Calculated properties

With r2SCAN with independent particles and HSE06's gap, at long wavelengths, we obtain for triclinic SrHgB<sub>2</sub>O<sub>5</sub> in P-1 (gap: HSE06, wavelength: 589, thickness: 500) a long-wave refractive index by independent particles of 1.75 and a long-wave birefringence by independent particles of 0.190.